Computed values

crystal; case; functional; remark; adsorption energy for molecular (undissociated) adsorption, negative if favorable [eV]
a-SiO2 (4.1 OH/nm²); "Si2Cl6 adsorbed on a full inhibitor layer of (dimethylamino)trimethylsilane (bound by SiMe3(NMe2) + H* → SiC3H9* + C2H7N; 2.8 per nm²), 1.45 nm² periodic slab model"; ωB97M-V//r²SCAN+rVV10; "not checked against measurements; one patch of a glass that a learned potential made; the slab has a lower form"; -0.60